First-principles data

SrBr2 in Fm-3m, no. 225, fixed BaBr2 cell / revPBE0 (remark: without LO-TO splitting) / ω_max(Γ) 85 cm^-1
PtS2Cl6 in P-1, no. 2, under 8 GPa pressure / HSE06+D3(BJ) (remark: without LO-TO splitting) / ω_max(Γ) 542 cm^-1
AuGaTe2 in I-42d, no. 122, uniaxially strained by +3.6% along [110] / DFT-PBEsol (remark: without LO-TO splitting) / ω_max(Γ) 195 cm^-1
TiCoAuGa in I-4m2, at 4 GPa / DFT-PBEsol (remark: without LO-TO splitting) / ω_max(Γ) 266 cm^-1